underdense amorphous InGaZnO4 of density 5.24 g/cm³, nearest metal to an H on metal at an O vacancy holding two H (charge 0)
functional: LAK on r²SCAN geometries
remark: such values missed their lab check; a learned potential made the glass; some sites include a lasting rearrangement of the glass
mean absolute ⁷¹Ga quadrupolar coupling constant C_Q over 8 sites where that atom is Ga: 17.7 MHz
lowest gallium-71 quadrupolar coupling magnitude C_Q across 8 sites where the atom is gallium: 12.4 MHz
highest gallium-71 quadrupolar coupling magnitude C_Q across 8 sites where the atom is gallium: 26.5 MHz
1σ site-to-site scatter of the unsigned ⁷¹Ga quadrupole coupling C_Q (e²qQ/h) for 8 sites where the atom in question is Ga: 5.1 MHz